Simulation summary

| compound | space group | system | functional | remark | result |
|---|---|---|---|---|---|
| C | Fd-3m | Co on C's site, charge 0, spin 1/2, about C2v symmetry, nucleus: C with 4 C at 1.54 to 1.55 Å, 2.99 Å from the atom with the most spin, mean of 4 alike | DD-PBE0 on HSE06 geometries | - | isotropic ¹³C hyperfine coupling constant 4.87 MHz; dipolar part of the ¹³C hyperfine interaction, (A∥ − A_iso)/2 0.80 MHz; atomic spin population (Voronoi partitioning) 0.004 electrons |
| 3C-SiC | F-43m | Au on Si's site, 3C polytype, charge -1, spin 1, about C3v symmetry, nucleus: C with 3 Si at 1.81 to 1.82 Å and 1 Au at 2.11 Å, 2.11 Å from the atom with the most spin | r2SCAN on HSE06 geometries | the ground state is unsure; in a test radical the isotropic part was over 25% off the all-electron value | isotropic ¹³C hyperfine coupling constant -2.30 MHz; dipolar part of the ¹³C hyperfine interaction, (A∥ − A_iso)/2 -1.49 MHz |
| α-Al₂O₃ | R3̄c, no. 167 | fluorine at the oxygen position next to carbon at the aluminum position, charge +1, spin 1/2, about C1 symmetry, nucleus: C with 3 O at 1.39 to 1.40 Å, part of the defect and with the most spin | r2SCAN on HSE06 geometries | in a test radical the isotropic part was over 25% off the all-electron value | isotropic ¹³C hyperfine coupling constant 441 MHz; dipolar part of the ¹³C hyperfine interaction, (A∥ − A_iso)/2 83.8 MHz |
| h-BN | - | carbon at the boron position next to carbon at the boron position, at the measured lattice, charge +1, spin 1/2, about C2v symmetry, nucleus: C with 3 N at 1.39 Å, part of the defect and with the most spin, mean of 2 alike | HSE06 | - | isotropic ¹³C hyperfine coupling constant 49.1 MHz; dipolar part of the ¹³C hyperfine interaction, (A∥ − A_iso)/2 40.2 MHz; atomic spin population (Voronoi partitioning) 0.325 electrons; spin-up minus spin-down s occupation in the atom's PAW sphere 0.014 electrons; local p-channel spin population (PAW-sphere projection) 0.208 electrons |
| wurtzite AlN | P63mc | C on N's site next to C on N's site, charge +1, spin 1/2, about Cs symmetry, nucleus: C with 1 C at 1.61 Å and 4 Al at 1.87 to 2.30 Å, part of the defect and with the most spin, mean of 2 alike | r2SCAN on HSE06 geometries | this charge is never the stable one; in a test radical the isotropic part was over 25% off the all-electron value | isotropic ¹³C hyperfine coupling constant 38.0 MHz; dipolar part of the ¹³C hyperfine interaction, (A∥ − A_iso)/2 31.1 MHz |